Task: estimate the DFT (r2SCAN) result for an O atom (bonded to 1 In, 1 Ga and 2 Zn; 2.95 Å from the defect) at interstitial H (charge -1; as a hydroxyl; nearest metals Zn at 2.5 Å, Ga at 2.6 Å, In at 2.7 Å, Zn at 2.8 Å and Ga at 3.0 Å) in amorphous InGaZnO4 of low density (5.53 g/cm³) (remark: not checked against measurements; a learned potential made the glass; the structure isn't a minimum in HSE06; metals trap two of the electrons, and in HSE06 such forms are almost never as stable as charge +1; includes a lasting rearrangement of the glass; without the cell's charged background, about 0.2 eV higher per unit of positive charge; with the core hole its sign may differ).
Answer: initial-state O 1s core-level binding energy shift relative to the O average in the defect-free film 0.23 eV and O 1s BE shift (initial state only, same atom, defective minus pristine) -0.05 eV